{"compound": "Ca2MgAg4Ga3", "space_group": "P-4m2", "method": "r²SCAN", "bulk modulus [GPa]": 57}
{"compound": "BiSbTe3", "space_group": "R3m", "method": "rVV10", "atomic volume [Å^3/atom]": 35}